DFT results

formula	symmetry	system	method	remark	result
FeGa2Se4	I-42m	-	PBEsol+DMFT	-	largest screened d-shell local moment in the paramagnetic phase 3.745 μB; maximum short-time (τ = 0) d-shell moment 3.792 μB
Mg3Cd3Se2Te4	No. 156	-	DFT (PBEsol)	without LO-TO splitting	top zone-centre optical mode 298 cm⁻¹
Ba3Ti2S7	No. 139	-	optB88-vdW	-	volume per atom 24.6 Å3/atom
CoMn7	No. 225	-	HSE06 hybrid DFT	doubtful	volume per atom 16.6 Å3/atom
SrErAu2Ga2	No. 164	-	MACE-MPA-0 (machine-learned potential)	-	lowest zone-center optical phonon frequency (negative if imaginary) 56.79 cm⁻¹
inverse Heusler Fe2CoSi	-	-	BEEF-vdW	-	density of states within about 0.2 eV of the Fermi energy 0.409 states/eV per atom; Fermi-surface average of v_F 4.065 10⁵ m/s; spin polarisation near the Fermi level 44.52 %; maximum atom-resolved spin moment 2.651 μB
In6NP2As3	No. 156	+1% biaxial strain in the (0001) plane	N12	-	volume per atom 25.2 Å3/atom
TiS2	I4/m	-	r2SCAN meta-GGA	without LO-TO splitting	top zone-centre optical mode 418 cm⁻¹
MgHfZnGa	Pmmm	-	SCAN+rVV10	-	theoretical band gap E_g 0.00 eV
CrB4	Pnnm	-	SCAN+rVV10	-	density of states within about 0.4 eV of the Fermi energy 0.106 states/eV per atom
IrPt	R-3m	-	SCAN	-	volume per atom 14.2 Å3/atom
Zr2CdZn6	P6/mmm	-	DFT (PBEsol)	without LO-TO splitting	top zone-centre optical mode 226 cm⁻¹